r²SCAN run on In₃Ir(110) surface (Pnma), film thickness 11.1 Å finished: workfunction = 4.22 eV